Simulation summary

| formula | method | reaction enthalpy at 298 K [kJ/mol] |
|---|---|---|
| gas-phase reaction cyclo[C(CH2CH3)CH2CH2CH2CH] → cyclo[C(CH2)CH2CH2CH2CH] + CH3 | rev-vdW-DF2//PBE0-D3(BJ) | 300.5 |